DFT results

Task: estimate the DFT-PBE result for the (010) surface of CaLa5 (space group C2/m) (7.5 Å film).
Answer: surface energy per unit area 0.8 J/m2

Q: What does DFT-r2SCAN give for the (11-20) surface of Ti2AlN (space group P63/mmc) (7.5 Å film)?
A: The surface energy per unit area is 2.4 J/m2.

Q: What does MEAM (force field) give for the Fe4CoNi2(0001) surface (space group R-3m, No. 166) (5.7 Å thick film)?
A: The surface energy per unit area is 2.3 J/m2.

Q: What does PBE+D4 give for the A-type La2O3(0001) surface (6.2 Å thick film) (remark: doubtful: it includes the strain energy of another functional's geometry)?
A: The surface energy per unit area is 0.9 J/m2.